With r²SCAN+rVV10, we obtain for C20H17GeN in P-1, no. 2 an electron DOS effective mass of 2.6 mₑ, an effective density of states at the conduction band edge at room temperature of 1.1e+20 cm⁻³, a spacing of the two lowest CBs of 0.25 eV, an effective mass of a hole (m*_h) of 9.4 mₑ, a hole DOS effective mass of 7.3 mₑ and an effective density of states in the valence band at room temperature of 4.9e+20 cm⁻³.

With r²SCAN+rVV10, we obtain for SrCa2US6 in R3, no. 146 an electron DOS effective mass of 41 mₑ, an effective density of states at the conduction band edge at room temperature of 6.5e+21 cm⁻³, a spacing of the two lowest CBs of 0.32 eV, an effective mass of a hole (m*_h) of 4.8 mₑ, a hole DOS effective mass of 11 mₑ and an effective density of states in the valence band at room temperature of 8.7e+20 cm⁻³.

With r²SCAN+rVV10, we obtain for Ag2PbNpBr8 in P-1, no. 2 an electron DOS effective mass of 9.1 mₑ, an effective density of states at the conduction band edge at room temperature of 6.9e+20 cm⁻³, an energy of the next same-spin conduction band above the lowest conduction band of 0.01 eV, a spin splitting between the conduction band edges of 0.63 eV, an effective mass of a hole (m*_h) of 1.2 mₑ and a hole DOS effective mass of 1.2 mₑ.

With r²SCAN+U, we obtain for Bi2NiGeO6 in R3, no. 146 an electron DOS effective mass of 0.89 mₑ, an effective density of states at the conduction band edge at room temperature of 2.1e+19 cm⁻³, an energy of the next same-spin conduction band above the lowest conduction band of 0.20 eV, an effective mass of a hole (m*_h) of 3.7 mₑ, a hole DOS effective mass of 8.8 mₑ and an effective density of states in the valence band at room temperature of 6.5e+20 cm⁻³.

Calculations on AgBi2S3Cl in P2_1/m, no. 11 with DFT (r2SCAN) yield an electron DOS effective mass of 0.36 mₑ, an effective density of states at the conduction band edge at room temperature of 5.4e+18 cm⁻³, a spacing of the two lowest CBs of 0.52 eV, an effective mass of a hole (m*_h) of 0.70 mₑ, a hole DOS effective mass of 2.4 mₑ and an effective density of states in the valence band at room temperature of 9.2e+19 cm⁻³.

With r²SCAN+U, we obtain for Rb3CaV2F9 in P-3m1 an electron DOS effective mass of 0.49 mₑ, an effective density of states at the conduction band edge at room temperature of 8.7e+18 cm⁻³, an energy of the next same-spin conduction band above the lowest conduction band of 0.97 eV, an effective mass of a hole (m*_h) of 39 mₑ and a ΔE to next VB (same spin) of 0.00 eV.

With DFT (r2SCAN), we obtain for NbP2O7 in P2_1, no. 4 an electron DOS effective mass of 3.2 mₑ, an effective density of states at the conduction band edge at room temperature of 1.4e+20 cm⁻³, an energy of the next same-spin conduction band above the lowest conduction band of 0.00 eV, a spin splitting between the conduction band edges of 0.51 eV, an effective mass of a hole (m*_h) of 7.6 mₑ and a hole DOS effective mass of 3.8 mₑ.

With DFT (r2SCAN), we obtain for LaCuSnSe2S in Cmcm an electron DOS effective mass of 1.8 mₑ, an effective density of states at the conduction band edge at room temperature of 6.3e+19 cm⁻³, a spacing of the two lowest CBs of 0.00 eV, an effective mass of a hole (m*_h) of 1.4 mₑ, a hole DOS effective mass of 1.2 mₑ and an effective density of states in the valence band at room temperature of 3.4e+19 cm⁻³.

Calculations on HgCdIn2I4 in C2/m, no. 12 with r²SCAN+rVV10 yield an electron DOS effective mass of 1.1 mₑ, an effective density of states at the conduction band edge at room temperature of 3e+19 cm⁻³, a spacing of the two lowest CBs of 0.71 eV, an effective mass of a hole (m*_h) of 0.50 mₑ, a hole DOS effective mass of 0.62 mₑ and an effective density of states in the valence band at room temperature of 1.2e+19 cm⁻³.

Calculations on Ba2MgMo4O10(SeO3)4 in P1, no. 1 with r²SCAN+U yield an electron DOS effective mass of 9.6 mₑ, an effective density of states at the conduction band edge at room temperature of 7.5e+20 cm⁻³, an energy of the next same-spin conduction band above the lowest conduction band of 0.05 eV, a spin splitting between the conduction band edges of 0.04 eV, a hole DOS effective mass of 11 mₑ and an effective density of states in the valence band at room temperature of 9.7e+20 cm⁻³.

Calculations on CeBi3S6 in P21/m with r²SCAN+rVV10 yield an electron DOS effective mass of 1.3 mₑ, an effective density of states at the conduction band edge at room temperature of 3.6e+19 cm⁻³, an energy of the next same-spin conduction band above the lowest conduction band of 0.23 eV, a hole DOS effective mass of 18 mₑ, an effective density of states in the valence band at room temperature of 1.9e+21 cm⁻³ and a ΔE to next VB (same spin) of 0.02 eV.

Calculations on ReH2Cl6 in C2/c, no. 15 with r²SCAN+rVV10 yield an electron DOS effective mass of 18 mₑ, an effective density of states at the conduction band edge at room temperature of 1.9e+21 cm⁻³, an energy of the next same-spin conduction band above the lowest conduction band of 0.01 eV, a hole DOS effective mass of 15 mₑ, an effective density of states in the valence band at room temperature of 1.4e+21 cm⁻³ and a ΔE to next VB (same spin) of 0.05 eV.

With r²SCAN+rVV10, we obtain for C6H2N6O2 in P2_1/c, no. 14 an electron DOS effective mass of 23 mₑ, an effective density of states at the conduction band edge at room temperature of 2.7e+21 cm⁻³, a spacing of the two lowest CBs of 0.00 eV, an effective mass of a hole (m*_h) of 7.2 mₑ, a hole DOS effective mass of 13 mₑ and an effective density of states in the valence band at room temperature of 1.2e+21 cm⁻³.

Calculations on K3Sm2TbTe6 in C2/m, no. 12 with r²SCAN+rVV10 yield an electron DOS effective mass of 1.3 mₑ, an effective density of states at the conduction band edge at room temperature of 3.8e+19 cm⁻³, a spacing of the two lowest CBs of 0.23 eV, an effective mass of a hole (m*_h) of 0.52 mₑ, a hole DOS effective mass of 1.0 mₑ and an effective density of states in the valence band at room temperature of 2.5e+19 cm⁻³.

Calculations on HI in C2/c, no. 15 with r²SCAN+rVV10 yield an electron DOS effective mass of 0.71 mₑ, an effective density of states at the conduction band edge at room temperature of 1.5e+19 cm⁻³, a spacing of the two lowest CBs of 0.53 eV, an effective mass of a hole (m*_h) of 1.1 mₑ, a hole DOS effective mass of 1.4 mₑ and an effective density of states in the valence band at room temperature of 4.3e+19 cm⁻³.

Calculations on Ba3InS4Cl in I4/mcm with r²SCAN+rVV10 yield an electron DOS effective mass of 0.51 mₑ, an effective density of states at the conduction band edge at room temperature of 9.2e+18 cm⁻³, a spacing of the two lowest CBs of 0.36 eV, an effective mass of a hole (m*_h) of 1.2 mₑ, a hole DOS effective mass of 1.2 mₑ and an effective density of states in the valence band at room temperature of 3.4e+19 cm⁻³.

Calculations on BaHTe in R3m, no. 160 with r²SCAN+rVV10 yield an electron DOS effective mass of 1.5 mₑ, an effective density of states at the conduction band edge at room temperature of 4.5e+19 cm⁻³, a spacing of the two lowest CBs of 1.20 eV, an effective mass of a hole (m*_h) of 0.73 mₑ, a hole DOS effective mass of 1.1 mₑ and an effective density of states in the valence band at room temperature of 3e+19 cm⁻³.

Calculations on NbOCl3 in P4_2/mnm, no. 136 with r²SCAN+rVV10 yield an electron DOS effective mass of 2.7 mₑ, an effective density of states at the conduction band edge at room temperature of 1.1e+20 cm⁻³, a spacing of the two lowest CBs of 0.00 eV, an effective mass of a hole (m*_h) of 3.2 mₑ, a hole DOS effective mass of 8.0 mₑ and an effective density of states in the valence band at room temperature of 5.7e+20 cm⁻³.

Calculations on KLiNpF6 in P-31c with DFT (r2SCAN) yield an electron DOS effective mass of 34 mₑ, an effective density of states at the conduction band edge at room temperature of 4.9e+21 cm⁻³, an energy of the next same-spin conduction band above the lowest conduction band of 0.00 eV, a spin splitting between the conduction band edges of 0.24 eV, a hole DOS effective mass of 41 mₑ and an effective density of states in the valence band at room temperature of 6.5e+21 cm⁻³.

With r²SCAN+U, we obtain for FeSO4 in Pnma, no. 62 an electron DOS effective mass of 16 mₑ, an effective density of states at the conduction band edge at room temperature of 1.7e+21 cm⁻³, an energy of the next same-spin conduction band above the lowest conduction band of 0.00 eV, a hole DOS effective mass of 24 mₑ, an effective density of states in the valence band at room temperature of 2.9e+21 cm⁻³ and a ΔE to next VB (same spin) of 0.00 eV.

With r²SCAN+rVV10, we obtain for Fr2KYI6 in Fm-3m, no. 225 an electron DOS effective mass of 5.9 mₑ, an effective density of states at the conduction band edge at room temperature of 3.6e+20 cm⁻³, a spacing of the two lowest CBs of 0.00 eV, an effective mass of a hole (m*_h) of 1.6 mₑ, a hole DOS effective mass of 6.2 mₑ and an effective density of states in the valence band at room temperature of 3.9e+20 cm⁻³.

Calculations on KPa(AsO4)2 in P-3m1 with DFT (r2SCAN) yield an electron DOS effective mass of 21 mₑ, an effective density of states at the conduction band edge at room temperature of 2.4e+21 cm⁻³, a spacing of the two lowest CBs of 0.31 eV, an effective mass of a hole (m*_h) of 5.6 mₑ, a hole DOS effective mass of 15 mₑ and an effective density of states in the valence band at room temperature of 1.4e+21 cm⁻³.

Calculations on CaCuF4 in I4_1/a, no. 88 with DFT (r2SCAN) yield an electron DOS effective mass of 41 mₑ, an effective density of states at the conduction band edge at room temperature of 6.5e+21 cm⁻³, an energy of the next same-spin conduction band above the lowest conduction band of 3.28 eV, a hole DOS effective mass of 48 mₑ, an effective density of states in the valence band at room temperature of 8.4e+21 cm⁻³ and a ΔE to next VB (same spin) of 0.00 eV.

Calculations on CsVF5 in C2/c, no. 15 with r²SCAN+U yield an electron DOS effective mass of 22 mₑ, an effective density of states at the conduction band edge at room temperature of 2.5e+21 cm⁻³, an energy of the next same-spin conduction band above the lowest conduction band of 0.00 eV, a spin splitting between the conduction band edges of 0.70 eV, a hole DOS effective mass of 22 mₑ and an effective density of states in the valence band at room temperature of 2.7e+21 cm⁻³.